Computed values

antipolar orthorhombic (Pbca) ZrO2 doped with 3.12 cat.% Be, charge-compensated by oxygen vacancies on 1.56% of the O sites, in-plane lattice fixed to the polar phase's (111) plane at +2% biaxial strain, most stable orientation of this phase, one Zr31BeO63 special quasirandom structure; r2SCAN+rVV10; average Bader charge of Be 1.76 e; average Bader charge of Zr 2.69 e; average Bader charge of O -1.35 e